AgGe2Te3 (Immm), (103) face | r²SCAN+rVV10 | work function Φ: 4.91 eV
U-Co-Ni compound UCoNi (Imma) | r²SCAN, quasi-harmonic to first order | average linear CTE at 300 K (r2SCAN): 14.1 10⁻⁶/K | mean linear CTE (300–1000 K, r2SCAN): 14.5 10⁻⁶/K | mode-averaged Grüneisen parameter at 300 K calculated with the r²SCAN functional: 2.04 | r2SCAN thermal pressure coefficient at 300 K: 5.89 MPa/K
tantalum niobium molybdenum telluride (Ta2NbMoTe8) (Pm) | vdW-DF3-opt2 | net spin moment: 0.00 μ_B/atom
AlB2LuO6 (R-3) | hybrid DFT (HSE06) | calculated direct band gap: 7.89 eV | ρ_calc: 5.58 g cm⁻³ | decomposition energy ΔEd (compound minus competing phases): 16 meV per atom